First-principles data

Formula, Symmetry, Method, Remark, Energy relative to the F222 ordering [meV per atom]
Ge1 Sb1 Sc1 Te4, "P2, No. 3", PBEsol, -, 8.682
Co4 Hf3 Ni2 Si6, "Fmmm, No. 69", PW91, doubtful: it includes the strain energy of another functional's geometry, -9.100